First-principles data

Calculations on a sheet of SnWMoS6 (space group Cm) (2 layers) with rev-vdW-DF2 yield a hole eff. mass (directional harmonic avg.) of 0.811 m_e.
Calculations on SrCo3B2 (space group P6/mmm) with HISS yield a DOS within ~0.4 eV of EF of 0.130 states/eV per atom.
Calculations on a neutral P vacancy in La3P2S (space group P-3m1) (54-atom cell, from the pure elements) with PET-OMAD-S (machine-learned potential) yield a defect formation enthalpy ΔHf of 2.92 eV.
Calculations on the (001) surface plane of Mn3P (space group Cmcm, No. 63) (3.4 Å thick film) with r2SCAN meta-GGA (remark: not the ground state) yield a DOS within ~0.2 eV of EF of 0.485 states/eV per atom, a near-EF spin polarization of -2.56 % and a largest single-site spin moment (m_max) of 3.922 μB.
With HSE06 hybrid DFT, we obtain for AgGaHg2S2Se2 (space group Cm, No. 8) an E_f of -0.38 eV/atom.
With r2SCAN+D4, we obtain for FHK2 (space group R-3m, No. 166) a V/N of 20.2 A^3/atom.
Calculations on the (110) surface plane of PdTa (space group P4/mmm, No. 123) (9.8 Å thick film) with AM05 (remark: doubtful: it includes the strain energy of another functional's geometry) yield a specific surface energy of 2.73 J m-2.
With r2SCAN+rVV10, we obtain for the point defect Fe_Nb in beta-W-type InNb3 (1 of 24 replaced) (remark: doubtful) a total magnetic moment per cell of 2.942 μB.